Simulation summary

cubic TlMgH3 (Pm-3m, no. 221); PET-OMAD-S (machine-learned potential); compression modulus: 41 GPa
tetragonal WTiO5 (I4mm, no. 107), lattice parameters set to SnWO5 values; DFT (PBE) (remark: doubtful); harmonic mean of the directional hole effective masses: 1.579 m0
cubic CoCuCs2F6 (Fm-3m, no. 225); DFT (PBEsol); mean nearest-neighbor separation: 2.219 angstrom; lattice parameter a: 8.371 angstrom; average distance from the Cu site to its 6 nearest neighbors: 2.171 angstrom
rhombohedral ZnHgTe2 (R3m, no. 160), (11-20) biaxial strain, ε = +2.4%; DFT (PBE); cell volume per atom: 34 Å³/atom
PbBr2 (Pnma); HSE06@PBE; computed Eg: 3.3 eV
BiSbS3 (R3m); r2SCAN meta-GGA; E_form: 0.3 eV per atom
monoclinic lead metagermanate (Cm, no. 8); DFT-LDA; E_form: -1.6 eV per atom
tetragonal Al2YLaO6 (P4/mmm, no. 123); DFT (PBEsol); E_form: -3.4 eV per atom
Zr3Co3Ge2Si (P-6); DFT (PBEsol); ρ: 7.783 g/cm³; mean nearest-neighbor separation: 2.516 angstrom; lattice parameter a: 6.313 angstrom; lattice parameter c: 3.856 angstrom; average distance from the Zr site to its 15 nearest neighbors: 2.955 angstrom
GaAlN2 (Pmc21), -3% uniaxial strain along [010]; DFT (PBE); me*: 0.24 m0
rhombohedral Mg2Ge2N3Cl3 (R3, no. 146), lattice parameters set to Cd2Ge2N3Cl3 values; HSE06@PBE; computed smallest direct gap: 2.598 eV
cubic GaCu3N (Pm-3m, no. 221), at 7.5 GPa; DFT (PBE); cell volume per atom: 12 Å³/atom